Simulation summary

Compound	Space group	Functional	ε$_∞$ used in AMSET
ZrSnO$_3$	R$\bar{3}$, #148	perturbation theory (r²SCAN)	4.3